First-principles data

Task: estimate the LDA on r2SCAN+rVV10 geometries result for a slab of hexagonal wurtzite Zn0.67Mg0.33O(0001) in contact on both sides with the Zr-terminated surface of short-circuited ZrB2(0001) electrodes (8 cation monolayers, ordered supercell with zigzag chains of the less abundant cation, AlB2-type ZrB2 strained to match the film in-plane, single-domain) (remark: not checked against measurements; an interface reacted; sensitive to the k-mesh; carriers spilled into the film in r2SCAN+rVV10, so barriers and fields reflect a pinned band edge, not the interface).
Answer: out-of-plane electric field in the film (negative if it opposes the polarization) 4.1 MV/cm